Calculated properties

[r2SCAN+rVV10] trisilylamine adsorbed on bare NiSi(010), in the setting Pnma, whose b is the shortest axis, associative (non-dissociative) adsorption at 0.89 nm⁻² (remark: partly dissociated, with a bond stretched by over 18%; the thin slab distorts; the surface is metastable, as it has a lower form; at best metastable, as a reacted form is lower in r2SCAN+rVV10): surface preparation energy (distortion to the adsorption geometry) = 0.86 eV, E(adsorbate in adsorbed geometry) − E(relaxed free adsorbate) = 3.55 eV, interaction energy of the strained adsorbate and surface in the distortion/interaction analysis = -6.42 eV, nonlocal dispersion contribution to the adsorption energy = -0.64 eV
[r2SCAN+rVV10] H–Si(100)(2×1) with one Si–H bond per dimer atom, band of the Si-B stretch of B bonded to two Cl and Si (mixed with the symmetric B-Cl stretch of Cl bonded to B; one mode per cell) at the reacting site after the step Si-H* + BCl3 → Si-BCl2* + HCl, in-plane cell area of 1.2 nm² (remark: the product may have lower forms): average interatomic distance in the bonds that stretch = 2.003 Å, longitudinal interatomic force constant (Cartesian IFC) of the bond = 11.3 eV/Å², fraction of the band's vibrational character from the assigned motion = 43 %
[DFT (PBEsol)] Ta at the (11-21)[1-100] symmetric tilt grain boundary in hcp Ru, areal solute density 1.19 atoms/nm² (remark: the same calculation in r2SCAN missed its lab check): minimum segregation energy over all sites, relative to the most stable bulk Ru site (negative if bound) = -0.34 eV
[r2SCAN+rVV10] one platinum atom on an unsupported 1T-HfSe2 monolayer with two selenium vacancies, one on each side, at the closest possible distance, at its landing site: Bader charge on the Pt atom = -1.04 e, Hirshfeld magnetic moment of Pt = 0.00 μB, net magnetic moment (spin) = 0 μB, closest Pt–Hf distance = 2.62 Å
[PBE0-D3(BJ) on r2SCAN+rVV10 geometries] non-crystalline Si2N2O, reaction Si-N + NH3 → Si-NH2 + H-N of one molecule with one Si-N bond, one site chosen for a low TS energy: bond length 1.76 Å, Si under attack bound to 2 O and 2 N, departing N bound to 3 Si at 116° and 130° from the bond (remark: a learned potential made the glass): theoretical zone-centre energy gap of the cell prior to the molecule's arrival = 5.38 eV, theoretical Eg (supercell, Γ, pre-reaction complex) = 5.08 eV, theoretical band gap Eg at Γ for the transition structure = 4.69 eV, theoretical zone-centre energy gap of the cell at the product geometry = 5.29 eV
[rev-vdW-DF2 on r2SCAN+rVV10 geometries] Cr single atom on free-standing graphene with a V_C defect whose 3 nearest-neighbour atoms are substituted by N (remark: not checked against measurements; the saddle is unconfirmed; leaving the opening costs more): trans-sheet penetration energy barrier measured from the as-landed position = 1.79 eV
[transition-state theory on HSE06-D3(BJ)//r2SCAN+rVV10] amorphous SiO2 surface bearing 4.1 OH groups per nm², reaction OH* + FC6H4NH2 → C6H5FN* + H2O, in-plane cell area 1.45 nm², pressure of the gas 10 Pa (remark: not checked against measurements; one patch of a glass that a learned potential made; the slab has a lower form): Arrhenius-form activation energy for release of the gaseous product from the surface at 250 °C = 0.40 eV, log10 of the first-order rate constant for desorption of the gaseous product in s⁻¹ at 250 °C = 12.1
[r2SCAN+rVV10] clean TiN (100) facet, reaction [CH3O]* + Mo(PhEt)2 → [CH3O]Mo(PhEt)* + PhEt (Mo(PhEt)2 = bis(ethylbenzene)molybdenum) at a full inhibitor layer of trimethoxy(propyl)silane (bound by Si(nPr)(OMe)3 → SiC5H13O2* + CH3O*; 1.7 per nm²), less one molecule per cell,, A = 1.78 nm² per cell (remark: not checked against measurements; its electronic state is in doubt): reaction energy to the adsorbed products, relative to the separated reactants = -1.45 eV, energy of the separated products relative to the separated reactants = -0.75 eV
[r2SCAN+rVV10] Au on N's site in free-standing monolayer h-BN (remark: such values missed their lab check): (2+/+) double donor level above the valence band = -1.39 eV, defect level ε(+2/+1) with respect to the vacuum level = -7.43 eV, (+/0) donor level above the valence band = 1.12 eV, defect level ε(+1/0) with respect to the vacuum level = -4.93 eV, (0/-) acceptor level above the valence band = 4.60 eV, defect level ε(0/-1) with respect to the vacuum level = -1.44 eV
[HSE06 on r2SCAN geometries] In-Ga-Zn oxide (amorphous, 5:1:3 metal atomic ratio), O atom (bonded to 3 In and 1 Zn; 3.86 Å from the defect) at interstitial H (charge -1; as H on metal; nearest metals In at 1.8 Å, Ga at 2.0 Å, Ga at 2.6 Å, Zn at 2.8 Å and In at 3.4 Å) (remark: such values missed their lab check; a learned potential made the glass; usually not the lowest form at this charge): nuclear quadrupole coupling constant C_Q of ¹⁷O = 2.96 MHz
[LAK on r2SCAN geometries] In-Ga-Zn oxide (amorphous, 3:1:1 metal atomic ratio), In atom (bonded to 6 O; 3.16 Å from the defect) at an O vacancy holding two H (charge 0; as two H on metals; the missing O was bonded to 3 In; nearest metals In at 2.0 Å, In at 2.2 Å, In at 2.5 Å, Zn at 2.6 Å and In at 3.6 Å) (remark: such values missed their lab check, which had only other elements; a learned potential made the glass): nuclear quadrupole interaction constant C_Q(¹¹⁵In) = 68 MHz
[binary-encounter-Bethe (BEB) theory on Hartree-Fock orbitals with an ωB97M-V threshold] gaseous InH3(CO), name: carbonyltrihydridoindium (remark: not checked against measurements): σ_max (total electron-impact ionization) = 7.96 Å², electron energy at the peak of the ionisation cross section = 77 eV
[r2SCAN meta-GGA] Zn_i in amorphous CaMgSi2O6, charge q = +2, average of all cells (remark: a learned potential made the glass): Bader charge of Zn in the initial-state minimum before the hop = 1.35 e, total spin moment at the initial state (IS) of the hop = 0 μB, distance from Zn to its nearest atom at the start of migration = 1.92 Å, elastic strain energy of the glass network at the start of migration = 3.48 eV
[r2SCAN meta-GGA] In-Ga-Zn oxide (amorphous, 3:1:2 metal atomic ratio), Ga atom (neighbours O at 1.82, 1.83, 1.86 and 1.90 Å; nearest metal Ga at 3.13 Å), quenched, defect-free, sample ID 3 (remark: not checked against measurements; a learned potential made the glass): Ga 1s binding energy shift in the initial-state approximation, relative to the Ga mean in the pristine film = 0.17 eV
[r2SCAN+rVV10] O vacancy near the interface of the (001) face of monoclinic HfO2 on amorphous SiO2, 2.2 Å into the amorphous SiO2 from interface 1, total charge 0, reaction: among the atoms of Si-Si + HF, a step that breaks Hf-F, O-Si, Si-F, Si-O and Si-H and forms Si-H and Si-F (remark: one path at one site in one model; not checked against measurements): initial-state energy on the reaction path, measured from the bare neutral site and isolated HF = -3.83 eV, final-state energy on the reaction path, measured from the unreacted neutral site and isolated HF = -2.00 eV
[BEEF-vdW on rescaled rev-vdW-DF2 geometries] Zn in place of one Mo atom 1.4 Å below the Mo(100) surface (remark: the same calculation in rev-vdW-DF2 missed its lab check on pure metals): substitution energy of Zn for Mo relative to bulk Zn and bulk Mo = 0.90 eV, energy change on moving the impurity to this site from an equivalent site 4.6 Å below the surface = 0.02 eV